First-principles data

Lu₂(BO₃)F₃ (R32)
functional: DFT-HSE06
static dielectric constant κ: 9.1